Computed values

When TiNb3SSe7 in P3m1 is calculated with HSE06+D3(BJ), the DOS near EF (about ±0.4 eV) is 0.416 states/eV per atom.
We ran r²SCAN on CaTeSe2 in P4mm and found that its formation enthalpy is -0.9 eV atom⁻¹.
We ran LDA on Zn3Al2S5Se in R3 and found that its calculated Eg is 2.3 eV.
When Sc3CuO in Cmcm (at 6 GPa) is calculated with LDA, the DOS near EF (about ±0.2 eV) is 0.860 states/eV per atom.
We ran HSEsol on C4H10Br2CuN10 in P-1 (at 2 GPa) and found that its calculated Eg is 2.9 eV.
We ran MACE-MPA-0 (machine-learned potential) on KNaNb2O6 in Pmm2 (remark: without LO-TO splitting) and found that its highest phonon wavenumber at q = 0 (without LO–TO splitting) is 858 cm-1.
When a two-dimensional crystal of Ge2SeTe is calculated with LDA, the reciprocal of the direction-averaged inverse hole effective mass is 0.122 m₀.
When W2NbAl5 in I4/mmm is calculated with HSEsol, the DOS near EF (about ±0.2 eV) is 0.385 states/eV per atom.
When TiPt7 in I4/mmm is calculated with GGA-PBEsol, the DOS near EF (about ±0.2 eV) is 0.928 states/eV per atom.
We ran AM05+SOC on Ni5Al3 in P3m1 and found that its DOS near EF (about ±0.2 eV) is 1.015 states/eV per atom, its highest spin magnetic moment among all atomic sites is 0.598 μ_B and its maximum absolute m_orb over all atomic sites is 0.057 μ_B.
When Ag2SnS2Te in Imm2 is calculated with PBEsol+D3(BJ)-ATM, the formation enthalpy is -0.2 eV atom⁻¹.
When BiPTe in Pnma is calculated with PET-MAD-S 1.6 (machine-learned potential) (remark: without LO-TO splitting), the highest phonon wavenumber at q = 0 (without LO–TO splitting) is 341 cm-1.
We ran r²SCAN on Re3Se2Te4 in P-6m2 (remark: doubtful: it includes the strain energy of another functional's geometry) and found that its formation enthalpy is 0.1 eV atom⁻¹.
When Zr2TaS5Te in Cm is calculated with r2SCAN+D3(BJ), the volume is 23 Å3/atom.
When Nb3Ni2 in P63/mmc (on the lattice of Nb3Pt2) is calculated with HSE, the DOS near EF (about ±0.2 eV) is 0.843 states/eV per atom.
When cubic perovskite KTaO3 (+1% biaxial strain in the (110) plane, other dimensions held) is calculated with r2SCAN-L, the calculated Eg is 2.3 eV. Experimentally, unstrained KTaO3 (perovskite, Pm-3m) has a band gap of 3.5 eV (approximate).